According to r2SCAN ΔSCF, an O atom (neighbours Zn at 1.91 Å (which has 4 O), Zn at 1.93 Å (4 O), Zn at 1.93 Å (4 O), Zn at 2.46 Å (5 O); 3.02 Å from the defect) at interstitial H (charge -1; as H on metal; nearest metals Zn at 1.6 Å, Zn at 1.7 Å, Zn at 2.8 Å, Zn at 3.1 Å and Zn at 3.2 Å) in amorphous In-Zn-O with In:Zn = 1:3 (remark: not checked against measurements; a learned potential made the glass; usually not the lowest form at this charge; includes a lasting rearrangement of the glass; without the cell's charged background, about 0.2 eV higher per unit of positive charge) has a core-level O 1s binding-energy shift (relative to its element's mean in the defect-free film) of -0.27 eV.

At the PBEsol on rescaled r2SCAN geometries level, interstitial F in Au in Fm-3m (most stable site, F next to 4 Au, F taken from HF with release of H2) (remark: not checked against measurements) shows a solution energy (without zero-point energy) of 3.24 eV and a solution energy (with zero-point energy from r2SCAN) of 3.18 eV.

According to G0W0@ωB97X-D3(BJ)//ωB97X-D3(BJ), gaseous In(MeCp) (name: (methylcyclopentadienyl)indium) has a binding energy of occupied level 1 (counted from the highest, with levels of like energy grouped) of 8.2 eV.

According to DFT-r2SCAN, an O atom (bonded to 1 In, 1 Ga and 1 Zn at 1.83 to 2.09 Å) in amorphous In-Ga-Zn oxide (In:Ga:Zn = 2:3:1) (defect-free, quenched sample 6) (remark: such values missed their lab check; a learned potential made the glass) has a quadrupole coupling C_Q of ¹⁷O of 4.48 MHz and a field-gradient asymmetry η of 0.66.

At the rev-vdW-DF2 level, an isolated Pt adatom on NH-terminated TiN(111) (1 ML NH on the sites of the next N layer) (remark: the same calculation in r2SCAN+rVV10 missed its lab check on metal adatoms; the adatom is metastable, as it's lower once it enters or rearranges the surface; it has partly or wholly broken a bond of the surface; an idealized termination) shows an adsorption energy from the free atom (negative if bound) of -2.222 eV.

At the r2SCAN-D4/SMD//B3LYP-D4 level, the aqueous oxidation of the Al-As bond of Al(OH)2(H2O)-AsH2 (a cluster model of AlAs) by Br2 (3 further explicit waters, etchant at 1 mol/L, an alternative to the lowest path found, multistep oxidation) (remark: this method missed its lab check; rough, as a constrained structure stands in for a saddle; the metal has fewer neighbors than in many solids, so may react far more easily than its film; the metal may hold too few waters; ωB97M-V's barriers on metals are below measured ones) shows a Gibbs energy barrier at 25 °C (largest rise from the reactants or any minimum reached first) of 8.0 kJ/mol.

At the r2SCAN on HSE06 geometries level, Nb on Zr's site next to interstitial O in monoclinic ZrO2 in P21/c (charge 0, spin 1/2, about C1 symmetry, nucleus: Zr with 7 O at 2.06 to 2.30 Å, 3.13 Å from the atom with the most spin) (remark: this charge is never the stable one; the sign means little, as η is near 1) shows a quadrupole coupling eQVzz/h of ⁹¹Zr of 21.8 MHz.

At the DFT-HSE06 level, Ti hopping between interstitial positions in cubic Y2O3 (path: the lowest for long-range travel, charge +4) (remark: depends on the cell's size; not checked against measurements) shows a lowest principal value of the saddle's elastic dipole less the ground state's orientation average (positive if it expands the crystal) of -14.7 eV, a middle principal value of the saddle's elastic dipole less the ground state's orientation average (positive if it expands the crystal) of -0.5 eV and a highest principal value of the saddle's elastic dipole less the ground state's orientation average (positive if it expands the crystal) of 12.3 eV.

At the DFT-r2SCAN level, an Al vacancy near the interface of pseudomorphic Al0.25Ga0.75N on GaN(0001) (3.5 Å into the Al0.25Ga0.75N from interface 2, the N face, (000-1), of GaN against Al0.25Ga0.75N, at a site bonded to 4 N) (remark: one site in one model; the same calculation in HSE06 missed its lab check) shows an effective correlation energy U (charge -1) of 0.39 eV and an effective correlation energy U (charge -2) of 0.38 eV.

According to ωB97M-V//r2SCAN+rVV10, EtOH adsorbed on Si(100)-(2×1), with one Br on each dimer atom (coverage 0.85 per nm², intact) (remark: not checked against measurements) has an adsorption energy (negative if bound) of -0.30 eV.

At the HSE06 on r2SCAN geometries level, an O atom (neighbours Ga at 1.86 Å (which has 4 O), Zn at 1.91 Å (4 O), Zn at 2.00 Å (4 O), Zn at 2.14 Å (5 O); 3.31 Å from the defect) at an O vacancy with one H 3.7 Å away (charge -1; as H on metal; the missing O was bonded to 1 Ga and 3 Zn; the metals nearest to the vacant site are Ga at 1.3 Å, Ga at 1.7 Å, Zn at 2.3 Å, Zn at 3.3 Å and Zn at 3.4 Å) in amorphous mixed oxide of indium, gallium and zinc in the atomic proportions 1:3:6 (remark: such values missed their lab check; a learned potential made the glass; metals trap two of the electrons, and in HSE06 such forms are almost never as stable as charge +1) shows a quadrupole coupling C_Q of ¹⁷O of 2.19 MHz and a field-gradient asymmetry η of 0.69.

According to DFT-r2SCAN, a Ga atom (bonded to 4 O at 1.80 to 1.89 Å) in amorphous In-Ga-O with In:Ga = 1:5 (defect-free, quenched sample 3) (remark: such values missed their lab check; a learned potential made the glass) has a quadrupole coupling C_Q of ⁷¹Ga of 17.6 MHz and a field-gradient asymmetry η of 0.75.

At the RPBE on rescaled r2SCAN geometries level, the substitutional Mn-Si pair (both on Cu sites) in cubic Cu in #225 (108-site supercell) (remark: the same calculation in r2SCAN missed its lab check on indium's pairs in Cu and Ag) shows a binding energy (of the most stable configuration found, positive if they attract) of 0.042 eV.

According to DFT-r2SCAN, an O atom (bonded to 1 In and 3 Zn; 3.65 Å from the defect) at an O vacancy holding one H (charge +1; as H on metal; the missing O was bonded to 2 In and 1 Ga; nearest metals Ga at 1.8 Å, In at 2.5 Å, In at 2.5 Å, Zn at 3.2 Å and In at 3.6 Å) in amorphous mixed oxide of indium, gallium and zinc in the atomic proportions 5:1:6 (remark: not checked against measurements; a learned potential made the glass; without the cell's charged background, about 0.2 eV higher per unit of positive charge; with the core hole its sign may differ) has an initial-state O 1s binding-energy shift (relative to its element's mean in the defect-free film) of 0.34 eV and an initial-state O 1s binding-energy shift (relative to the same atom without the defect) of 0.04 eV.

According to RPBE, diffusion of oxygen along the Σ3 (111)[1-10] symmetrical tilt grain boundary in face-centered cubic iridium (remark: the same calculation in r2SCAN missed its lab check) has a migration barrier of the interstitial O (along [1-10]) of 2.11 eV and a migration barrier of the interstitial O (along [11-2]) of 2.11 eV.

According to r2SCAN+rVV10, the short-circuited Pt(110)/Pca2_1-HfO2(001)/Pt(110) heterostructure (8 cation planes thick, fcc Pt strained to fit the film, abrupt single-domain model, polarization counted from cubic fluorite, polarized from bottom to top, with one O moved from the film's outermost layer into the electrode at the top interface, one per 79 Å², neutral cell) (remark: not checked against measurements; the electrode is strained by up to 6.2%; an electrode reconstructed; the defect may be spread over several sites) has a distance from the emptied site to the nearest Pt (after relaxation) of 1.80 Å, a distance from the emptied site to the nearest O (after relaxation) of 2.43 Å, a distance from the emptied site to the nearest Hf (after relaxation) of 2.02 Å and a distance from the moved O to the nearest Pt (after relaxation) of 1.97 Å.

According to DFT-HSE06, the Ca–Ca complex (CaAl–CaAl) in wurtzite AlN (charge +1, spin 3/2, about C1 symmetry, nucleus: Al with 4 N at 1.85 to 1.90 Å, 3.54 Å from the atom with the most spin) (remark: the ground state is unsure) has a net spin on the atom (in its Voronoi cell) of -0.006 electrons, a net s spin on the atom (in its PAW sphere) of -0.003 electrons, a net p spin on the atom (in its PAW sphere) of -0.006 electrons and a net d spin on the atom (in its PAW sphere) of 0.003 electrons.

At the DFT-HSE06 level, C on O's site next to F on O's site in α-Al2O3 in R-3c (charge 0, spin 1/2, about C1 symmetry, nucleus: O with 4 Al at 1.84 to 1.97 Å, 2.86 Å from the atom with the most spin) shows a principal ¹⁷O hyperfine value (smallest in size) of -9.83 MHz, a principal ¹⁷O hyperfine value (middle in size) of -9.88 MHz, a principal ¹⁷O hyperfine value (largest in size) of -19.8 MHz and a core-polarization part of the isotropic ¹⁷O hyperfine coupling of 2.31 MHz.

At the HSE06 on r2SCAN geometries level, an O atom (bonded to 2 In and 3 Zn; 2.96 Å from the defect) at an O vacancy with one H 2.9 Å away (charge -1; as H on metal; the missing O was bonded to 1 In and 3 Zn; the metals nearest to the vacant site are Zn at 1.5 Å, Zn at 1.6 Å, Zn at 1.9 Å, In at 2.7 Å and In at 2.9 Å) in amorphous In-Zn-O with In:Zn = 1:2 (remark: such values missed their lab check; a learned potential made the glass; metals trap two of the electrons, and in HSE06 such forms are almost never as stable as charge +1) shows a quadrupole coupling C_Q of ¹⁷O of -1.35 MHz.

At the r2SCAN+rVV10 level, initially bare ZrN(100), after replacing 2.4 N per nm² by 2 O each (0.84 nm² cell) (remark: a rebuilt layer, which a real surface needn't reach) shows a mean Bader charge before the modification (surface Zr bonded to 1 O of the added atoms) of 1.95 e, a mean Bader charge after the modification (surface Zr bonded to 1 O of the added atoms) of 2.01 e, a mean length of the intact back bonds to N before the modification (surface Zr bonded to 1 O of the added atoms) of 2.277 Å and a mean length of the intact back bonds to N after the modification (surface Zr bonded to 1 O of the added atoms) of 2.261 Å.

According to DFT-r2SCAN, Mg on Zr's site in amorphous ZrB2 (mean over sites) (remark: not checked against measurements; a learned potential made the glass; sites were chosen for an easy hop of the host's atom) has a binding energy to a neighbouring Zr vacancy (positive if they attract) of 0.18 eV, a barrier to hop into a neighbouring Zr vacancy of 0.39 eV and an activation energy of the vacancy hop relative to Zr's own (barrier difference less binding) of -1.09 eV.

At the HSE06 on r2SCAN geometries level, an H atom (of a hydroxyl; nearest O at 0.979 and 2.08 Å; its O has Ga at 1.96 Å (which has 5 O), In at 2.18 Å (6 O), In at 2.60 Å (4 O)) at interstitial H (charge -1; as a hydroxyl; nearest metals Ga at 2.5 Å, In at 2.7 Å, Ga at 3.1 Å, In at 3.2 Å and Ga at 3.2 Å) in amorphous In-Ga-O with In:Ga = 1:2 (remark: such values missed their lab check, which had only other elements; a learned potential made the glass; the structure isn't a minimum in HSE06; metals trap two of the electrons, and in HSE06 such forms are almost never as stable as charge +1; includes a lasting rearrangement of the glass) shows a quadrupole coupling C_Q of ²H of 0.256 MHz and a field-gradient asymmetry η of 0.06.

According to DFT-HSE06, Co on a lattice site (CoC) in cubic diamond (C) (charge -2, spin 3/2, about Td symmetry, nucleus: Co with 4 C at 1.78 Å, part of the defect and with the most spin) has a net spin on the atom (in its Voronoi cell) of 2.023 electrons, a net s spin on the atom (in its PAW sphere) of 0.009 electrons, a net p spin on the atom (in its PAW sphere) of 0.296 electrons and a net d spin on the atom (in its PAW sphere) of 1.705 electrons.

At the DFT-HSE06 level, a Si atom (bonded to 1 H at 1.60 Å and 3 Si at 2.33 to 2.35 Å; bonded to the added H; 6.9 Å into the Si from the Si/SiO2 interface at the channel's lower face) at interstitial H (charge +1; 7.8 Å into the Si from the Si/SiO2 interface at the channel's lower face) in a stack of ZrO2/SiO2/Si(001) (remark: one small model of the interface) shows an intrinsic-atomic-orbital (IAO) charge of Si (ground state) of 0.22 e.